Task: estimate the transition-state theory on r2SCAN+rVV10 result for the etch step (*O)SiF3 + F(g) → *O• + SiF4(g) (F• breaking the last Si-O back bond, from the Si side; once the site has reacted with 1 HF) on α-quartz SiO2(0001) with 9.7 F per nm² (1.44 nm² cell) (remark: this method missed its lab check on barriers; semilocal DFT tends to lower or remove radicals' barriers).
Answer: log10 r (r in s⁻¹ per free site) from the gas phase at 1 Torr, 25 °C 2.8, log10 r (r in s⁻¹ per free site) from the gas phase at 1 Torr, 250 °C 3.3, log10 r (r in s⁻¹ per free site) from the gas phase at 1 Torr, 600 °C 3.6 and base-10 logarithm of the forward rate constant in s⁻¹ at 25 °C, with the adsorbed state as the initial state 8.8